At the LAK on r²SCAN geometries level, Ti-doped In2O3 (Ia-3, 6.25% of In sites substituted, 1.9×10²¹ cm⁻³) (periodic array of neutral dopants, site beside 6 O, at the undoped r2SCAN lattice, site symmetry 2, no spin-orbit coupling) (remark: the same calculation in HSE06 missed its lab check; another form is close in energy, and other methods may prefer it; the mass is rough, as the band is strongly mixed) shows an electron effective mass from the plasma frequency of 0.644 m0 and an unscreened plasma frequency of 2.02 eV.